First-principles data

r2SCAN meta-GGA predicts that HfZrPt4Al2 [P-6m2] has a Drude plasma frequency of 4.18 eV, a root mean square (RMS) electron velocity on the Fermi surface of 4.73 ×10⁵ m/s, a ρ0 × λ of 15.2 ×10⁻¹⁶ Ω m², a plasma frequency along the direction where it is lowest of 2.86 eV, a max. plasma freq. of 4.71 eV and a ρλ product along the best axis of 12.4 ×10⁻¹⁶ Ω m².
r2SCAN meta-GGA predicts that trigonal Mg2Zr7 [P-31m, no. 162] has a Drude plasma frequency of 2.39 eV, a root mean square (RMS) electron velocity on the Fermi surface of 2.47 ×10⁵ m/s, a ρ0 × λ of 23.4 ×10⁻¹⁶ Ω m², a plasma frequency along the direction where it is lowest of 1.73 eV, a max. plasma freq. of 2.66 eV and a ρλ product along the best axis of 19.6 ×10⁻¹⁶ Ω m².
r2SCAN meta-GGA predicts that orthorhombic Zr3Ag [Imm2, no. 44] has a Drude plasma frequency of 3.06 eV, a root mean square (RMS) electron velocity on the Fermi surface of 2.69 ×10⁵ m/s, a ρ0 × λ of 15.6 ×10⁻¹⁶ Ω m², a plasma frequency along the direction where it is lowest of 2.94 eV, a max. plasma freq. of 3.27 eV and a ρλ product along the best axis of 13.6 ×10⁻¹⁶ Ω m².
r2SCAN+U predicts that orthorhombic La4Co3O10 [Fmm2, no. 42] has a Drude plasma frequency of 1.69 eV, a root mean square (RMS) electron velocity on the Fermi surface of 4.76 ×10⁵ m/s, a ρ0 × λ of 89.3 ×10⁻¹⁶ Ω m², a plasma frequency along the direction where it is lowest of 0.34 eV, a max. plasma freq. of 2.05 eV and a ρλ product along the best axis of 60.9 ×10⁻¹⁶ Ω m².
r2SCAN meta-GGA predicts that cubic NbVMo2 [Fm-3m, no. 225] has a Drude plasma frequency of 7.80 eV, a root mean square (RMS) electron velocity on the Fermi surface of 7.79 ×10⁵ m/s and a ρ0 × λ of 6.53 ×10⁻¹⁶ Ω m².
r2SCAN+rVV10 gives tetragonal La4ZrAs5 [I4, no. 79] a Drude plasma frequency of 2.72 eV, a root mean square (RMS) electron velocity on the Fermi surface of 5.68 ×10⁵ m/s, a ρ0 × λ of 38.3 ×10⁻¹⁶ Ω m², a plasma frequency along the direction where it is lowest of 2.62 eV, a max. plasma freq. of 2.89 eV and a ρλ product along the best axis of 33.9 ×10⁻¹⁶ Ω m².
r2SCAN meta-GGA gives WCrIr2 [I4/mmm] a Drude plasma frequency of 5.20 eV, a root mean square (RMS) electron velocity on the Fermi surface of 4.94 ×10⁵ m/s, a ρ0 × λ of 9.82 ×10⁻¹⁶ Ω m², a plasma frequency along the direction where it is lowest of 4.55 eV, a max. plasma freq. of 5.50 eV and a ρλ product along the best axis of 8.77 ×10⁻¹⁶ Ω m².
r2SCAN meta-GGA predicts that orthorhombic ErReB4 [Pbam, no. 55] has a Drude plasma frequency of 2.56 eV, a root mean square (RMS) electron velocity on the Fermi surface of 3.19 ×10⁵ m/s, a ρ0 × λ of 26.0 ×10⁻¹⁶ Ω m², a plasma frequency along the direction where it is lowest of 1.96 eV, a max. plasma freq. of 2.93 eV and a ρλ product along the best axis of 20.0 ×10⁻¹⁶ Ω m².
r2SCAN meta-GGA gives kotulskite (PdTe) [P63/mmc] a Drude plasma frequency of 5.38 eV, a root mean square (RMS) electron velocity on the Fermi surface of 6.17 ×10⁵ m/s, a ρ0 × λ of 11.8 ×10⁻¹⁶ Ω m², a plasma frequency along the direction where it is lowest of 4.94 eV, a max. plasma freq. of 6.17 eV and a ρλ product along the best axis of 8.51 ×10⁻¹⁶ Ω m².
r2SCAN meta-GGA gives orthorhombic TaRuRhPd [Pmmm, no. 47] a Drude plasma frequency of 5.30 eV, a root mean square (RMS) electron velocity on the Fermi surface of 4.99 ×10⁵ m/s, a ρ0 × λ of 9.46 ×10⁻¹⁶ Ω m², a plasma frequency along the direction where it is lowest of 4.67 eV, a max. plasma freq. of 6.00 eV and a ρλ product along the best axis of 7.41 ×10⁻¹⁶ Ω m².
r2SCAN meta-GGA predicts that HfZrAg3 [P4/nmm] has a Drude plasma frequency of 3.05 eV, a root mean square (RMS) electron velocity on the Fermi surface of 4.94 ×10⁵ m/s, a ρ0 × λ of 26.9 ×10⁻¹⁶ Ω m², a plasma frequency along the direction where it is lowest of 1.92 eV, a max. plasma freq. of 3.48 eV and a ρλ product along the best axis of 20.5 ×10⁻¹⁶ Ω m².
r2SCAN meta-GGA predicts that triclinic KHgPd2F8 [P-1, no. 2] has a Drude plasma frequency of 0.49 eV, a root mean square (RMS) electron velocity on the Fermi surface of 0.96 ×10⁵ m/s, a ρ0 × λ of 214 ×10⁻¹⁶ Ω m², a plasma frequency along the direction where it is lowest of 0.06 eV, a max. plasma freq. of 0.81 eV and a ρλ product along the best axis of 79.2 ×10⁻¹⁶ Ω m².
r2SCAN meta-GGA gives Zr3Pd2Pt [P21/m] a Drude plasma frequency of 2.57 eV, a root mean square (RMS) electron velocity on the Fermi surface of 2.63 ×10⁵ m/s, a ρ0 × λ of 21.5 ×10⁻¹⁶ Ω m², a plasma frequency along the direction where it is lowest of 2.32 eV, a max. plasma freq. of 2.77 eV and a ρλ product along the best axis of 19.2 ×10⁻¹⁶ Ω m².
r2SCAN meta-GGA gives BaZn [Pm-3m] a Drude plasma frequency of 4.94 eV, a root mean square (RMS) electron velocity on the Fermi surface of 6.66 ×10⁵ m/s and a ρ0 × λ of 13.7 ×10⁻¹⁶ Ω m².
r2SCAN meta-GGA gives orthorhombic La6Ni3Sn14 [Pmm2, no. 25] a Drude plasma frequency of 2.76 eV, a root mean square (RMS) electron velocity on the Fermi surface of 4.39 ×10⁵ m/s, a ρ0 × λ of 31.8 ×10⁻¹⁶ Ω m², a plasma frequency along the direction where it is lowest of 1.75 eV, a max. plasma freq. of 3.41 eV and a ρλ product along the best axis of 21.9 ×10⁻¹⁶ Ω m².
r2SCAN meta-GGA gives BaPt2Zn2 [I4/mmm] a Drude plasma frequency of 4.23 eV, a root mean square (RMS) electron velocity on the Fermi surface of 6.50 ×10⁵ m/s, a ρ0 × λ of 19.3 ×10⁻¹⁶ Ω m², a plasma frequency along the direction where it is lowest of 3.85 eV, a max. plasma freq. of 4.40 eV and a ρλ product along the best axis of 18.2 ×10⁻¹⁶ Ω m².